Computed values

## Mg₅TeSe₄ [Immm]
HSEsol results
calculated minimum direct energy gap: 1.641 eV

## Cs₂TeCl₂Br₄ [I4/mmm]
DFT-HSE06 results
calculated minimum direct energy gap: 3.177 eV
mh* (harmonic average over directions): 1.534 m_e

## SiF4 [I-43m]
MVS results
calculated minimum direct energy gap: 10.20 eV

## stannite Cu₂CdSnS₄, +3.6% uniaxial strain along [100], other dimensions held
DFT-HSE06 results
calculated minimum direct energy gap: 1.092 eV
elastic strain energy: 7.453 meV atom⁻¹
uniaxial stress σ (positive in tension): 3.035 GPa
measured: unstrained Cu2CdSnS4 (stannite, I-42m): band gap 1.24 eV (300 K, direct, average or recommended value)

## ZnIn₂SnSb₄ [I4̄2m]
DFT-HSE06 results
calculated minimum direct energy gap: 0.335 eV

## wurtzite-stannite MgCu₂SiSe₄, -2.4% uniaxial strain along [010]
TM results
calculated minimum direct energy gap: 1.129 eV

## SnMgSSe [P4̄m2]
evGW0@r2SCAN results
calculated minimum direct energy gap: 1.143 eV

## chalcostibite CuSbS₂, -2.4% uniaxial strain along [010], other dimensions held
DFT-HSE06 results
calculated minimum direct energy gap: 1.924 eV
elastic strain energy: 4.035 meV atom⁻¹
uniaxial stress σ (positive in tension): -2.643 GPa
measured: unstrained CuSbS2 (Pnma): smallest direct gap 1.6 eV (300 K, optical absorption)

## LaTaO₄ [I4₁/a]
DFT-HSE06 results
calculated minimum direct energy gap: 6.559 eV

## In₄Sb₃P [Cm], +2% uniaxial strain along [001], other dimensions held
HISS results
calculated minimum direct energy gap: 0.260 eV
elastic strain energy: 3.965 meV atom⁻¹
uniaxial stress σ (positive in tension): 1.899 GPa

## thortveitite (Sc₂Si₂O₇), at 3 GPa
DFT-HSE06 results
calculated minimum direct energy gap: 6.663 eV

## Sc₂InN₃ [Immm], +1.6% biaxial strain in the (010) plane
HSEsol results
calculated minimum direct energy gap: 2.691 eV